the gas-phase dissociative electron attachment e⁻ + Ga(OEt)3 → Ga(OEt)2 + OEt⁻ by B2GP-PLYP-D3(BJ)//ωB97X-D3(BJ) (remark: not checked against measurements) → thermochemical reaction threshold ΔE(0 K) 2.22 eV
gas-phase dissociative ionization e⁻ + MoCl2(NCMe)2 → MoCl2(NCMe)⁺ (rearranged) + MeCN + 2 e⁻, NCMe: acetonitrile by PBE0-D3(BJ)//ωB97X-D3(BJ) (remark: not checked against measurements) → thermochemical reaction threshold ΔE(0 K) 8.16 eV
gas-phase ion-pair formation e⁻ + CoCp2 → CoCp⁺ + Cp⁻ + e⁻ by B2GP-PLYP-D3(BJ)//ωB97X-D3(BJ) (remark: not checked against measurements; a ground state's spin is unsure) → thermochemical reaction threshold ΔE(0 K) 8.88 eV
electron-attachment-induced fragmentation of vapor-phase SnOI2 into SnOI⁻ and neutral I by B2GP-PLYP-D3(BJ)//ωB97X-D3(BJ) (remark: not checked against measurements) → thermochemical reaction threshold ΔE(0 K) -1.50 eV